DFT results

* InGe in #227: TM density of states within about 0.2 eV of the Fermi energy 0.525 states/eV per atom
* Ba10CaLa in #139, biaxial ε∥ = -2%, (100) plane: HSE06 V/N 61 A^3/atom
* Mg2HfZr3In6 in #107, at 1.5 GPa: PET-OMAD-S (machine-learned potential) lowest ω_opt(Γ) (< 0 if imaginary) 50.65 cm-1
* Sc2SiGeSe6 in #146: HSE06+D3(BJ) theoretical minimum direct band gap 2.014 eV